Simulation summary

We ran DFT (r2SCAN) on IrZnIn₂ (P4₂/mnm) and found that its density is 9.65 g/cm³, its energy above competing phases is -34 meV/atom and its cohesive energy is 3.68 eV/atom.
When Mg3Zr9C2N10 (P-3m1) is calculated with DFT (r2SCAN), the density is 6.16 g/cm³, the energy above competing phases is 0 meV/atom, the cohesive energy is 6.64 eV/atom and the states at Fermi level is 0.13 per eV per atom.
When Sr₆PbFe₄O₁₀Cl₆ (P4/mmm) is calculated with r2SCAN+U, the density is 4.51 g/cm³ and the energy above competing phases is 42 meV/atom.
We ran DFT (r2SCAN) on RuRhAl4 (P4/mmm) and found that its density is 6.24 g/cm³, its energy above competing phases is 39 meV/atom, its cohesive energy is 5.14 eV/atom and its states at Fermi level is 0.30 per eV per atom.
When FeMoO₄ (P-1) is calculated with r2SCAN+U, the density is 5.33 g/cm³ and the energy above competing phases is 6 meV/atom. In experiments on FeMoO4 (β (MnMoO4 type, monoclinic), C2/m), the density is 4.368 g/cm³ (X-ray density).
When 2H-BaNiO₃ (P6₃/mmc) is calculated with r2SCAN+U, the density is 6.13 g/cm³ and the energy above competing phases is -69 meV/atom.
When KIn4(PF6)4Br (I4) is calculated with DFT (r2SCAN), the density is 3.47 g/cm³, the energy above competing phases is 57 meV/atom and the cohesive energy is 3.96 eV/atom.
We ran r2SCAN+U on Cu₂NiTiO₄ (P2/m) and found that its density is 5.51 g/cm³ and its energy above competing phases is 15 meV/atom. In experiments on Cu2NiTiO4 (CuFeO2 type, R-3m), the density is 5.48 g/cm³ (X-ray density).
When Ba₃Ir (Cmcm) is calculated with rev-vdW-DF2, the density is 6.20 g/cm³, the energy above competing phases is 34 meV/atom and the states at Fermi level is 0.84 per eV per atom.
When LaMg₂Sb₂ (P-3m1) is calculated with r2SCAN+rVV10, the density is 4.98 g/cm³, the energy above competing phases is -1 meV/atom, the cohesive energy is 3.55 eV/atom and the states at Fermi level is 0.40 per eV per atom.
We ran DFT (r2SCAN) on ordered ZnGe₀.₅Si₀.₅As₂ (I-4) and found that its density is 5.01 g/cm³, its energy above competing phases is 0 meV/atom and its cohesive energy is 3.13 eV/atom.
We ran r2SCAN+rVV10 on K2NaAgAl4S8 (P212121) and found that its density is 2.64 g/cm³, its energy above competing phases is 27 meV/atom and its cohesive energy is 4.18 eV/atom.
We ran rev-vdW-DF2 on PbSb₂Te₄ (R-3m) and found that its density is 6.92 g/cm³ and its energy above competing phases is -6 meV/atom.
When Ta₂In₂CS₂ (R-3m) is calculated with vdW-DF3-opt2, the density is 8.51 g/cm³, the energy above competing phases is 26 meV/atom and the states at Fermi level is 0.36 per eV per atom.
When Mg₂CrNb₂O₈ (P2₁/c) is calculated with r2SCAN+U, the density is 4.73 g/cm³ and the energy above competing phases is 91 meV/atom.
When CsYHf₂Te₆ (Cmc2₁) is calculated with r2SCAN+rVV10, the density is 5.37 g/cm³, the energy above competing phases is 25 meV/atom and the cohesive energy is 4.58 eV/atom.